{"compound": "monoclinic hafnium(IV) oxide", "space_group": "P21/c, No. 14", "system": "complex of a substitutional silicon impurity at the hafnium site and a substitutional lanthanum impurity at the hafnium site, charge 0, spin 1/2, about C1 symmetry, nucleus: O with 1 Si at 1.74 Å, 1 Hf at 2.26 Å and 1 La at 2.60 Å, 2.1 Å from the atom with the most spin", "method": "DFT-HSE06", "remark": "a lower, rearranged state exists", "net p spin on the atom (in its PAW sphere) [electrons]": 0.359}